Mn2Sb2Te5 in P-3m1 | hybrid DFT (HSE06) | theoretical smallest valence-to-conduction band separation at the same k-point 0.98 eV
monoclinic K2CoGaO4 in C2, monoclinic | r2SCAN+U | theoretical smallest valence-to-conduction band separation at the same k-point 1.69 eV
monoclinic AcAsOSe2 in P21/m, monoclinic | G0W0 from r2SCAN | minimum direct gap from r²SCAN-based G₀W₀ 0.73 eV | lowest direct bandgap relative to the fundamental bandgap (one-shot GW from r2SCAN) 0.02 eV
orthorhombic V2O3F in Imma, orthorhombic | r2SCAN+U+rVV10 | net magnetization 0.50 μB/atom
SiTe4 in P-4 | DFT (r2SCAN) | net magnetization 0.00 μB/atom
monoclinic Y2MnMoO6 in P21/c, monoclinic | r2SCAN+U | largest local moment 4.18 μ_B | spontaneous magnetization 0.29 T | energy of the lowest non-ferromagnetic order relative to the ferromagnetic state -20.3 meV per magnetic atom
monoclinic Zn2GaGe2As5 in C2, monoclinic | DFT (r2SCAN) | cell volume per atom 22.6 A^3/atom
cubic NaBaBi in F-43m, cubic | DFT-PBE | net magnetization 0.00 μB/atom